Calculated properties

1. Pb3HfTi2Se9 (Cmmm, #65): SevenNet-l3i5 (machine-learned potential) atomic volume 27.0 Å³/atom
2. α-quartz silica, biaxially strained by -2% in the (0001) plane: PET-OMat-S+D3(BJ) (machine-learned potential) strain energy 2.956 meV per atom, average in-plane stress (tensile positive) -1.937 GPa